Calculated properties

Compound; Space group; Theory; Remark; ΔHf [eV/atom]
Mg1 Se2 Te1 Zn2; Imm2; DFT-LDA; doubtful: it includes the strain energy of another functional's geometry; -0.70
ordered Sr0.5Ca0.5ClBr; P-1; DFT (PBEsol); -; -2.37